{"formula": "La2Zr2O7", "sg": "C2/m", "xc": "DD-r2SCANH with spin-orbit coupling", "excess of the least direct gap over the band gap by DD-r2SCANH [eV]": 0.10}
{"formula": "neodymium orthoarsenate", "sg": "I4₁/a", "xc": "DD-r2SCANH", "remark": "4f levels left out", "excess of the least direct gap over the band gap by DD-r2SCANH [eV]": 0.00}
{"formula": "InGaAl2O6", "sg": "C2/c", "xc": "DD-r2SCANH with spin-orbit coupling", "excess of the least direct gap over the band gap by DD-r2SCANH [eV]": 0.00}
{"formula": "gallium orthovanadate", "sg": "I4̄", "xc": "DD-r2SCANH with spin-orbit coupling", "excess of the least direct gap over the band gap by DD-r2SCANH [eV]": 0.26}
{"formula": "BaGa₂S₆Si", "sg": "P1", "xc": "DD-r2SCANH with spin-orbit coupling", "excess of the least direct gap over the band gap by DD-r2SCANH [eV]": 0.13}
{"formula": "dimagnesium silicate", "sg": "Fd3̄m", "xc": "DD-r2SCANH", "excess of the least direct gap over the band gap by DD-r2SCANH [eV]": 0.02}
{"formula": "perovskite lanthanum rhodium oxide", "xc": "DD-r2SCANH with spin-orbit coupling", "excess of the least direct gap over the band gap by DD-r2SCANH [eV]": 0.00}
{"formula": "O₈SiZr₃", "sg": "P4̄3m", "xc": "DD-r2SCANH with spin-orbit coupling", "excess of the least direct gap over the band gap by DD-r2SCANH [eV]": 0.04}
{"formula": "ZnSb2O6", "sg": "P42/mnm", "xc": "DD-r2SCANH with spin-orbit coupling", "excess of the least direct gap over the band gap by DD-r2SCANH [eV]": 0.00}
{"formula": "B₅O₁₂Tm₃", "sg": "Pmna", "xc": "DD-r2SCANH", "remark": "4f levels left out", "excess of the least direct gap over the band gap by DD-r2SCANH [eV]": 0.08}
{"formula": "Sr2Cu2ZrS5", "sg": "C2/m", "xc": "DD-r2SCANH with spin-orbit coupling", "excess of the least direct gap over the band gap by DD-r2SCANH [eV]": 0.24}
{"formula": "Ca₄HgSe₅", "sg": "R3m", "xc": "DD-r2SCANH with spin-orbit coupling", "excess of the least direct gap over the band gap by DD-r2SCANH [eV]": 0.00}
{"formula": "AlCuSeTe", "sg": "Cc", "xc": "DD-r2SCANH with spin-orbit coupling", "excess of the least direct gap over the band gap by DD-r2SCANH [eV]": 0.00}
{"formula": "CaLu₂O₄", "sg": "Cmcm", "xc": "DD-r2SCANH with spin-orbit coupling", "excess of the least direct gap over the band gap by DD-r2SCANH [eV]": 0.21}
{"formula": "K2NiF4-type Ba₂S₄Zr", "xc": "DD-r2SCANH with spin-orbit coupling", "excess of the least direct gap over the band gap by DD-r2SCANH [eV]": 0.13}
{"formula": "Sr2OI2", "sg": "Ibam", "xc": "DD-r2SCANH with spin-orbit coupling", "excess of the least direct gap over the band gap by DD-r2SCANH [eV]": 0.22}
{"formula": "Ba₂HfS₄", "sg": "I4/mmm", "xc": "DD-r2SCANH with spin-orbit coupling", "excess of the least direct gap over the band gap by DD-r2SCANH [eV]": 0.09}
{"formula": "Ba₆Nb₄O₁₈Sn", "sg": "R3̄m", "xc": "DD-r2SCANH with spin-orbit coupling", "excess of the least direct gap over the band gap by DD-r2SCANH [eV]": 0.00}
{"formula": "S₆SiSn₄", "sg": "Cc", "xc": "DD-r2SCANH with spin-orbit coupling", "excess of the least direct gap over the band gap by DD-r2SCANH [eV]": 0.09}
{"formula": "Ba2TiO4", "sg": "P21/c", "xc": "DD-r2SCANH with spin-orbit coupling", "excess of the least direct gap over the band gap by DD-r2SCANH [eV]": 0.13}
{"formula": "CaGe₃Se₄", "sg": "R3m", "xc": "DD-r2SCANH with spin-orbit coupling", "excess of the least direct gap over the band gap by DD-r2SCANH [eV]": 0.03}
{"formula": "BaN₂Si", "sg": "Cmce", "xc": "DD-r2SCANH with spin-orbit coupling", "excess of the least direct gap over the band gap by DD-r2SCANH [eV]": 0.17}
{"formula": "Al4SiC4", "sg": "P63mc", "xc": "DD-r2SCANH", "excess of the least direct gap over the band gap by DD-r2SCANH [eV]": 0.72}
{"formula": "CaC2-type barium dioxide", "xc": "DD-r2SCANH with spin-orbit coupling", "excess of the least direct gap over the band gap by DD-r2SCANH [eV]": 0.00}
{"formula": "CdMg₃Se₄", "sg": "P4̄3m", "xc": "DD-r2SCANH with spin-orbit coupling", "excess of the least direct gap over the band gap by DD-r2SCANH [eV]": 0.00}
{"formula": "Aurivillius-phase barium bismuth tantalate", "sg": "I4/mmm", "xc": "DD-r2SCANH with spin-orbit coupling", "excess of the least direct gap over the band gap by DD-r2SCANH [eV]": 0.25}
{"formula": "Ti3SnO8", "sg": "Cmmm", "xc": "DD-r2SCANH with spin-orbit coupling", "excess of the least direct gap over the band gap by DD-r2SCANH [eV]": 0.00}
{"formula": "Ca4Te3S", "sg": "R3m", "xc": "DD-r2SCANH with spin-orbit coupling", "excess of the least direct gap over the band gap by DD-r2SCANH [eV]": 0.00}
{"formula": "BaPd₂S₃", "sg": "P2₁/m", "xc": "DD-r2SCANH with spin-orbit coupling", "excess of the least direct gap over the band gap by DD-r2SCANH [eV]": 0.20}
{"formula": "AsCdIn₃Te₄", "sg": "P1", "xc": "DD-r2SCANH with spin-orbit coupling", "excess of the least direct gap over the band gap by DD-r2SCANH [eV]": 0.00}
{"formula": "MgZn2BeO4", "sg": "I-42m", "xc": "DD-r2SCANH with spin-orbit coupling", "excess of the least direct gap over the band gap by DD-r2SCANH [eV]": 0.00}
{"formula": "Ce₂O₆Th", "sg": "Immm", "xc": "DD-r2SCANH with spin-orbit coupling", "excess of the least direct gap over the band gap by DD-r2SCANH [eV]": 0.08}